DFT results

tin monosulfide (SnS) (P63mc) | DFT (PBEsol) | theoretical smallest direct gap: 0.646 eV [experiment: SnS (orthorhombic, Pnma): smallest direct gap = 1.3 eV]
CePt4In (F-43m), -2% biaxial strain in the (001) plane | OFR2 (remark: doubtful: the average over energy may be far from the value at the Fermi level itself, and can even change the other way) | mean density of states in a window of roughly ±0.2 eV centred on E_F: 0.803 states/eV per atom